1. GeSi in Pmma, at 1.5 GPa: PBEsol min. optical phonon freq. at Γ (imag. as negative) 88.95 cm^-1
2. LuGa2AlO6 in R3: MACE-MPA-0+D3(BJ) (machine-learned potential) min. optical phonon freq. at Γ (imag. as negative) 143.0 cm^-1